DFT results

FePd6Pt2 (#136) by r²SCAN+SOC -> magnetic anisotropy constant -1.07 MJ/m³, magnetic anisotropy energy -0.89 meV per magnetic atom
YCo2Ga2B (P4/mmm) by r²SCAN+SOC -> magnetic anisotropy constant -0.13 MJ/m³, magnetic anisotropy energy -0.034 meV per magnetic atom
half-Heusler TiIrSb, hole transport by HSE06+SOC -> highest power factor over relaxation time (with a coefficient of at least 100 microvolt per K, 300 K) 11 ×10¹⁰ W/(m K² s)
GaAs0.625P0.375/In0.25Al0.375Ga0.375As0.375P0.625 on GaAs(001) by HSE06+SOC -> electron barrier from the first layer into the second 0.105 eV